When HfVO4 (P-4m2) is calculated with MACE-MPA-0 (machine-learned potential), the volume is 10.5 Å³/atom.